DFT results

When SnPtS4 [P2/m] is calculated with TASK, the electron effective mass is 0.53 electron masses.